Computed values

InNi3Sn2 in P6/mmm, hexagonal
functional: DFT-PBEsol
atomic volume: 16.8 Å3/atom

HfN2Ti2 in C2/m, monoclinic
functional: r2SCAN+SOC
atomic volume: 12.3 Å3/atom

AgBaCaIrN in Imma, orthorhombic, +0.5% equibiaxial strain in (001)
functional: DFT-PBEsol
atomic volume: 21.7 Å3/atom

Cs2LiNaSe2 in P-4m2, tetragonal
functional: DFT-PBEsol
atomic volume: 30.5 Å3/atom

Ga2InP3 in P3m1, trigonal, -1.6% equibiaxial strain in (0001)
functional: DFT-r2SCAN
atomic volume: 21.5 Å3/atom

AgCuIn2Te4 in I-4, tetragonal, at 4 GPa
functional: r2SCAN+SOC
atomic volume: 29.9 Å3/atom

MgPb2SnTe4 in C2/m, monoclinic
functional: DFT-PBEsol
atomic volume: 31.0 Å3/atom

FNbO4Zr in P2221, orthorhombic
functional: DFT-r2SCAN
atomic volume: 13.3 Å3/atom